First-principles data

* LiAg2Si (lithium silver silicide) (Fm-3m), in the unit cell of LiCu2Si: PBEsol electrical resistivity at 300 K 3.1 uOhm cm